crystal  symmetry  system  functional  result
MoCoSi4  R-3m, rhombohedral  -  LAK  D(E) averaged from about 0.2 eV below to about 0.2 eV above E_F 0.323 states/eV per atom
rock-salt zinc telluride  -  -  RPBE+U  D(E) averaged from about 0.2 eV below to about 0.2 eV above E_F 0.476 states/eV per atom; average Fermi velocity 6.581 10⁵ m/s
SnGe2  P3m1, trigonal  -  DFT (LDA)  D(E) averaged from about 0.2 eV below to about 0.2 eV above E_F 0.040 states/eV per atom; Hill-averaged shear modulus G_H 40.12 GPa; polycrystalline Young's modulus (Hill) 98.42 GPa; elastic stiffness c11 117.5 GPa; elastic stiffness c12 34.32 GPa; elastic stiffness c13 26.90 GPa
IrCo7  Fmmm, orthorhombic  -  DFT-PBEsol  D(E) averaged from about 0.2 eV below to about 0.2 eV above E_F 1.419 states/eV per atom; spin polarization P close to the Fermi level -36.86 %; maximum local spin moment 1.685 μB
platinum silicide  P213, cubic  in the CoSi lattice  DFT-PBEsol  D(E) averaged from about 0.2 eV below to about 0.2 eV above E_F 0.242 states/eV per atom
TaNbN2  Pmm2  -  PW91  D(E) averaged from about 0.2 eV below to about 0.2 eV above E_F 0.061 states/eV per atom
SrZn2Sb2  P-3m1, trigonal  -  DFT-r2SCAN  D(E) averaged from about 0.2 eV below to about 0.2 eV above E_F 0.017 states/eV per atom
Cu2AuIn  F-43m, cubic  under an applied pressure of 8 GPa  DFT-PBEsol  D(E) averaged from about 0.2 eV below to about 0.2 eV above E_F 0.254 states/eV per atom; average Fermi velocity 13.07 10⁵ m/s